Simulation summary

formula & space group & theory & result \\
\hline
ordered Zr$_{0.75}$Ti$_{0.25}$N & Cmmm & r2SCAN meta-GGA & ρ$_{calc}$ 6.84 g/cm³; formation energy with respect to competing phases 56 meV/atom; E$_{coh}$ 7.01 eV/atom; density of states at the Fermi level 0.36 per eV per atom \\
Ta$_{3}$MnRu$_{4}$ & P4/mmm & r2SCAN meta-GGA & mean formation energy of a set of vacancies 1.20 eV \\